{"formula": "interstitial N at the coincidence interface of Al3Sc(111) with Si-terminated 3C-SiC(111)", "case": "one solute atom per 1.16 nm², matched at 4:13 surface cells, rotated by 13.9°, SiC strained by 4.1% and 4.1%", "xc": "DFT (r2SCAN)", "remark": "this method missed its lab check; an idealized interface, with no sites tried inside the SiC; the conductor would break within itself first", "ΔW_sep per solute atom (Rice-Wang), solute on the Al₃Sc fracture surface, negative for embrittlement [eV]": 1.22, "ΔW_sep/A, solute on the Al₃Sc fracture surface [J/m^2]": 0.17}
{"formula": "gas-phase dissociation Ir(EtCp)(CO)⁺ → Ir(EtCp) + CO⁺", "xc": "ωB97M-V//ωB97X-D3(BJ)", "remark": "not checked against measurements", "dissociation energy at 0 K [eV]": 10.35}
{"formula": "cassiterite (tin dioxide)", "case": "substitutional aluminum on the tin site (Al_{Sn}), charge 0, spin 1/2, about C2v symmetry, nucleus: Sn with 6 O at 2.06 to 2.09 Å, 4.86 Å from the atom with the most spin, mean of 4 alike", "xc": "r²SCAN on HSE06 geometries", "remark": "the isotropic part lacks core polarization", "isotropic component of the tin-119 hyperfine tensor [MHz]": 17.3, "anisotropic ¹¹⁹Sn hyperfine coupling constant b (A∥ = a + 2b) [MHz]": -0.43}
{"formula": "amorphous Ga-Zn oxide (Ga:Zn = 1:2)", "case": "O atom (bonded to 1 Ga and 2 Zn; 3.71 Å from the defect) at interstitial H (charge -1; as a hydroxyl; nearest metals Ga at 2.3 Å, Zn at 2.3 Å, Zn at 2.4 Å, Zn at 2.6 Å and Zn at 2.7 Å)", "xc": "HSE06 on r²SCAN geometries", "remark": "such values missed their lab check; a learned potential made the glass; metals trap two of the electrons, and in HSE06 such forms are almost never as stable as charge +1; includes a lasting rearrangement of the glass", "C_Q (e²qQ/h) of ¹⁷O [MHz]": 3.20}
{"formula": "bare (0001) face of ruthenium", "case": "reaction FC6H4NH2 → C6H5FN* + H* (by N-H scission), 1.01 nm² cell, gas at 10 Pa", "xc": "transition-state theory on rev-vdW-DF2//r²SCAN+rVV10", "remark": "this method missed its lab check on sticking probabilities; with estimated vibrations", "log k (base 10, k in s⁻¹) for the surface reaction from the adsorbed state at 250 °C": 5.8}
{"formula": "amorphous ternary oxide containing indium and zinc in a mole ratio of 1 to 3", "case": "Zn atom (with a share of the trapped electrons; neighbours O at 1.93 and 2.04 Å; nearest metal Zn at 2.48 Å; 2.03 Å from the defect) at an O vacancy holding one H (charge -1; as H on metal; the missing O was bonded to 1 In and 3 Zn; nearest metals Zn at 1.9 Å, Zn at 2.0 Å, Zn at 2.1 Å, In at 2.1 Å and Zn at 3.0 Å)", "xc": "DFT (r2SCAN)", "remark": "such values missed their lab check; a learned potential made the glass; it may ionize in a larger cell; metals trap two of the electrons, and in HSE06 such forms are almost never as stable as charge +1", "⁶⁷Zn quadrupolar coupling constant C_Q [MHz]": 40.7, "asymmetry parameter of the nuclear quadrupole interaction": 0.68}
{"formula": "amorphous Ga₂O₃", "case": "O atom (neighbours Ga at 1.88 Å (which has 4 O), Ga at 1.89 Å (3 O), Ga at 1.92 Å (4 O); 2.89 Å from the defect) at an O vacancy (charge +1; the missing O was bonded to 3 Ga; nearest metals Ga at 1.8 Å, Ga at 1.8 Å, Ga at 1.9 Å, Ga at 3.4 Å and Ga at 3.5 Å)", "xc": "DFT (r2SCAN)", "remark": "not checked against measurements; a learned potential made the glass; this form is never the stable one in HSE06", "¹⁷O a_iso [MHz]": -61.0, "smallest-magnitude principal component of the oxygen-17 hyperfine interaction [MHz]": -48.2, "principal ¹⁷O hyperfine coupling constant of intermediate magnitude [MHz]": -48.4, "principal ¹⁷O HFCC (largest in magnitude) [MHz]": -86.4}
{"formula": "cubic AlOs", "sg": "Pm3̄m", "case": "Cl trapped at a vacancy of Os, Cl next to 8 Al and 5 Os, including the vacancy's formation, Cl taken from HCl with release of H2, removed Os referred to the pure element", "xc": "PBEsol on rescaled r²SCAN geometries", "remark": "not checked against measurements", "solution energy without ZPE correction [eV]": 3.60, "ZPE-corrected solution energy (ZPE from r2SCAN) [eV]": 3.58}
{"formula": "Si₂N₂O (disilicon dinitride oxide)", "case": "recoiling O atom, sinoite structure, axes c < b < a, bonded to 2 Si, 200-atom cell at 0 K, kicked along [0.31 -1 -0.4], 80° from pointing at a bonded neighbour, on a line that passes 0.8 Å from the N atom 4.1 Å ahead, one trajectory after a recoil of 13.1 eV", "xc": "r²SCAN molecular dynamics", "d_min(O–Si) reached in the cell [Å]": 1.58, "minimum Si–Si pair separation r_min attained in the simulation box [Å]": 2.43}
{"formula": "CH₂OH⁻ + CF₃ fragmentation channel in DEA to gaseous CF₃CH₂OH", "case": "parent molecule: 2,2,2-trifluoroethanol", "xc": "PBE0-D3(BJ)//ωB97X-D3(BJ)", "remark": "not checked against measurements", "E_th (thermochemical, 0 K) [eV]": 4.29}
{"formula": "near-interface regular Hf–O bond, a-HfO₂ on a-SiO₂", "case": "2.1 Å into the amorphous HfO2 from interface 1, total charge 0, reaction: among the atoms of Hf-O + H2O, a step that breaks Hf-O, Hf-O, Hf-O and O-H and forms Hf-O, Hf-O, Hf-O, Hf-O, Hf-O and O-H", "xc": "hybrid DFT (HSE06)", "remark": "one path at one site in one model; a more direct path may be much lower; not checked against measurements", "transition-state energy relative to the isolated neutral site and gas-phase H₂O [eV]": 2.15}
{"formula": "amorphous In-Ga-Zn-O (In:Ga:Zn = 1:3:6)", "case": "O atom (neighbours Zn at 1.88 Å (which has 4 O), Zn at 1.99 Å (4 O), Zn at 2.03 Å (4 O), Zn at 2.09 Å (4 O); 3.8 Å from the defect) at an O vacancy (charge 0; the missing O was bonded to 2 Ga and 2 Zn; nearest metals Ga at 1.4 Å, Ga at 1.6 Å, Zn at 2.1 Å, Zn at 2.5 Å and Zn at 3.3 Å)", "xc": "LAK ΔSCF on r²SCAN geometries", "remark": "not checked against measurements; a learned potential made the glass", "XPS chemical shift ΔE_b of the O 1s level relative to its mean in the defect-free film [eV]": -0.33}
{"formula": "intermediate in the aqueous cleavage of the Si-O bond of Si(CH3)(OCH3)(CH2OC(O)(C(CH3)(=CH2)))-OCH3 by acid hydrolysis with H3O⁺", "case": "3 further explicit waters, etchant at 1 mol/L, associative path; at this point: adduct", "xc": "B3LYP-D4/C-PCM", "interatomic distance r(Si-O) for the bond to the departing group [Å]": 1.893}
{"formula": "gas-phase reaction AlEt3(py) → AlEt3 + pyridine", "case": "py: pyridine", "xc": "PBE0-D3(BJ)", "remark": "this method missed its lab check", "bond-breaking enthalpy at 298 K [kJ/mol]": 113.7, "ΔS_rxn at 298 K and 1 bar [J/(mol K)]": 166}
{"formula": "amorphous ternary oxide containing indium and gallium in a mole ratio of 3 to 1", "case": "Ga atom (neighbours O at 1.81, 1.83 and 1.92 Å; H at 1.60 Å; nearest metal Ga at 3.06 Å; 1.6 Å from the defect) at an O vacancy holding two H (charge +2; as one H on metal and a hydroxyl; the missing O was bonded to 2 In and 2 Ga; nearest metals Ga at 2.0 Å, In at 2.2 Å, Ga at 2.2 Å, In at 2.7 Å and Ga at 3.4 Å)", "xc": "HSE06 ΔSCF on r²SCAN geometries", "remark": "not checked against measurements; a learned potential made the glass; without the cell's charged background, about 0.2 eV higher per unit of positive charge", "XPS chemical shift ΔE_b of the Ga 2p level relative to its mean in the defect-free film [eV]": 0.54}
{"formula": "porous low-k organosilicate glass (SiCOH) with two methyl groups per three Si atoms (simulated as Si₂₇C₁₈O₄₅H₅₄)", "case": "reaction Si-CH3 + HF → Si-F + CH4 of one molecule with one Si-CH3 bond, at one 1.84 Å bond picked for a low transition state, with the attacked Si bonded to O at 1.62, O at 1.62, O at 1.63 and C at 1.84 Å, and the leaving C to H at 1.09, H at 1.10, H at 1.10 and Si at 1.84 Å at angles of 110°, 111° and 111° to the bond", "xc": "PBE0-D3(BJ) on r²SCAN+rVV10 geometries", "remark": "barely checked against measurements; the glass is a bond-switching model; probably about 0.2 eV too low, to judge by coupled cluster on molecules", "relative TS energy ΔE_TS (w.r.t. the gas-phase reactant and guest-free glass) [eV]": 1.47, "activation energy relative to the molecule's lowest-energy state next to the bond [eV]": 1.86}